rSCAN run on Pt3TeS2Se3, nanosheet, in-plane εxx = εyy = -2% finished: ionization energy = 5.81 eV